Calculated properties

1. Ga2Al2N3As (P1), S substituting for As (next to 1 Al and 3 Ga), 1 in 4: SOGGA N(E) within ~0.4 eV of EF 0.098 states/eV per atom
2. HgCd2SSe2(11-20) surface (P3m1), film thickness 8.5 Å: HISS ionization potential 6.48 eV
3. Ga2Ni3Sc (P63/mmc): r²SCAN N(E) within ~0.4 eV of EF 0.465 states/eV per atom
4. WPd12 (Im-3): BLYP theoretical band gap Eg 0.00 eV